First-principles data

DFT-HSE06 gives Ta on Hf's site next to Y on Hf's site in HfO2 in Pca21 (charge +1, spin 1/2, about C1 symmetry, nucleus: O with 3 Hf at 2.09 to 2.17 Å and 1 Y at 3.04 Å, 2.7 Å from the atom with the most spin) (remark: the electron may be partly the host's own) a ¹⁷O isotropic hyperfine coupling constant of -7.67 MHz, an anisotropic ¹⁷O hyperfine coupling constant b (A∥ = a + 2b) of -8.15 MHz, a nuclear quadrupole coupling constant of ¹⁷O of 0.94 MHz, a η_EFG of 0.52, a spin density integrated over the atom's Voronoi cell of 0.046 electrons and a s-projected spin magnetization within the atom's PAW sphere of 0.001 electrons.